First-principles data

We ran r2SCAN+rVV10 on monoclinic Sc₅Te₇ (space group P2₁/m) and found that its bulk modulus is 40 GPa.
We ran r2SCAN+D4 on tetragonal (CH₄)(S₈) (space group P4/n) and found that its bulk modulus is 8 GPa.